orthorhombic Hf2Zr4Si3 in Amm2
functional: r2SCAN meta-GGA
heat of formation: -0.8 eV per atom